With GGA-PBEsol, we obtain for the band of the O-H stretch of hydrogen-bonded OH bonded to Si (the 2nd highest in wavenumber of 3 such; one mode per cell) at the reacting site after the step O-SiMe3* + Sn(NMe2)4 → O-Sn(NMe2)3* + SiMe3(NMe2) (earlier: SiMe3(NMe2) binds at O-H and loses NMe2 as HNMe2) on alpha-cristobalite SiO2 (101) surface carrying 4.9 × 10¹⁴ single silanols/cm² (1.6 nm² surface cell) (remark: such values missed their lab check in r2SCAN+rVV10; the product may have lower forms) a harmonic vibrational wavenumber ν̃ of 2834 cm^-1.